crystal; space group; method; shear modulus G [GPa]; Young's modulus (Y) [GPa]
rhombohedral Gd3Al2CN3; R3m; DFT (r2SCAN); 88; 217
GdThSi4; P6/mmm; DFT (r2SCAN); 41; 108
hexagonal IrPt2B2; P63/mmc; DFT (r2SCAN); 24; 69
trigonal VPdP8; P-31c; DFT (r2SCAN); 86; 202
orthorhombic FeScO3; Pnma; r²SCAN+U; 90; 235
orthorhombic WIrB; Pnma; DFT (r2SCAN); 133.8; 357
2H-SnS2; P-3m1; r²SCAN+rVV10; 23; 56
hexagonal NaLaGe; P-62m; DFT (r2SCAN); 31; 75
LiUO3; Cmcm; DFT (r2SCAN); 64; 171
triclinic K2Co(CO3)2; P-1; r²SCAN+rVV10; 19; 53
orthorhombic TbAcFe2O6; Pmc21; r²SCAN+U; 85; 221
rhombohedral CdPdCl6; R-3; r²SCAN+rVV10; 18; 47
monoclinic Na4Mn2(P2O7)F6; P2/c; r²SCAN+U; 23; 60
tetragonal SrGeP2; I-42d; r²SCAN+rVV10; 19; 51
orthorhombic BeAl2C2; Pnma; DFT (r2SCAN); 143; 337
rhombohedral palladium tetrafluoride; R3; DFT (r2SCAN); 9.9; 27